Computed values

MnAu4Mg3 [I4/mmm], +0.75% biaxial strain parallel to (001) by DFT (PBEsol) → density of states N(E) averaged over approximately E_F ± 0.2 eV 0.344 states/eV per atom, spin polarisation near the Fermi level -14.26 %, largest atomic spin magnetic moment 3.820 μB, energy relative to the unstrained structure 0.663 meV per atom, mean biaxial stress (tension positive) 0.780 GPa
NbRu2Al3 [P4/mmm], shear strain of +2.25% between the [001] and [100] directions by MS-PBEl → density of states N(E) averaged over approximately E_F ± 0.2 eV 0.689 states/eV per atom, energy relative to the unstrained structure 2.812 meV per atom, stress in shear 2.788 GPa
Nb2Ir3Zn [P4/mmm] by vdW-DF-cx → density of states N(E) averaged over approximately E_F ± 0.2 eV 0.722 states/eV per atom
Cs3In3P2 [R-3m], lattice fixed to that of Cs3Ag3P2 by DFT-LDA → density of states N(E) averaged over approximately E_F ± 0.2 eV 0.956 states/eV per atom
MnIr4Al5 [P4/mmm], on the lattice of MnCo4Al5 by DFT (PBEsol) → density of states N(E) averaged over approximately E_F ± 0.2 eV 0.264 states/eV per atom, spin polarisation near the Fermi level -56.40 %, largest atomic spin magnetic moment 1.154 μB, magnetocrystalline anisotropy energy (MAE, easy axis positive) 0.002 meV per atom, K_u 0.034 MJ/m³, μ_orb of the most magnetic element 0.042 μB
Si2C3 [Imm2], at 1 GPa by r2SCAN+rVV10 → density of states N(E) averaged over approximately E_F ± 0.2 eV 0.127 states/eV per atom
NiAuSn8 [C222], -2% biaxial strain parallel to (001) by LAK → density of states N(E) averaged over approximately E_F ± 0.2 eV 0.345 states/eV per atom
hexagonal trinickel nitride, +3% (10-10) biaxial strain, out-of-plane dimension fixed by DFT (PBEsol) → density of states N(E) averaged over approximately E_F ± 0.2 eV 0.655 states/eV per atom, energy relative to the unstrained structure 24.54 meV per atom, mean biaxial stress (tension positive) 12.64 GPa
NbV2Ge6 [C222], -1.5% biaxial strain parallel to (010) by DFT (PBEsol) → density of states N(E) averaged over approximately E_F ± 0.2 eV 0.543 states/eV per atom, energy relative to the unstrained structure 8.225 meV per atom, mean biaxial stress (tension positive) -5.964 GPa
Pd6FeAl2 [Fmmm] by DFT-LDA → density of states N(E) averaged over approximately E_F ± 0.2 eV 0.749 states/eV per atom, spin polarisation near the Fermi level -55.78 %, largest atomic spin magnetic moment 3.048 μB
A15 V3Pd [Pm-3n], uniaxial strain ε = +1% along [111] by mBEEF → density of states N(E) averaged over approximately E_F ± 0.2 eV 1.492 states/eV per atom
NbW4V5 [P4/mmm], lattice fixed to that of NbW4Mo5 by HSE06 hybrid DFT → density of states N(E) averaged over approximately E_F ± 0.2 eV 0.909 states/eV per atom